Simulation summary

amorphous gallium-zinc oxide (1:5 Ga:Zn), H atom (neighbours Zn at 1.58 Å (which has 2 O), Ga at 1.85 Å (4 O); nearest O at 2.48 and 2.56 Å) at an O vacancy with one H 2.4 Å away (charge 0; as H on metal; the missing O was bonded to 1 Ga and 3 Zn; the metals nearest to the vacant site are Ga at 1.7 Å, Zn at 2.1 Å, Zn at 2.1 Å, Zn at 2.5 Å and Ga at 3.2 Å)
functional: HSE06 on r2SCAN geometries
remark: not checked against measurements; a learned potential made the glass; this form is never the stable one in HSE06
isotropic ¹H hyperfine coupling: 39.1 MHz
principal ¹H hyperfine value (smallest in size): 36.8 MHz
principal ¹H hyperfine value (middle in size): 38.3 MHz
principal ¹H hyperfine value (largest in size): 42.3 MHz

amorphous InGaZnO4 of low density (4.75 g/cm³), H that isn't a hydroxyl's at an O vacancy holding one H (charge 0; with one electron trapped on metals)
functional: HSE06 on r2SCAN geometries
remark: not checked against measurements; a learned potential made the glass; such forms are almost never the stable ones; some sites may ionize in a larger cell; some sites have a separate and much higher structure than the next lower charge's
isotropic ¹H hyperfine coupling (mean over 25 sites): 33 MHz
isotropic ¹H hyperfine coupling (lowest of 25 sites): 2.0 MHz
isotropic ¹H hyperfine coupling (highest of 25 sites): 172 MHz
scatter (1σ) of the isotropic ¹H hyperfine coupling (over 25 sites): 46 MHz
isotropic ¹H hyperfine coupling (mean over the 5 sites where it's bonded to 2 In): 59 MHz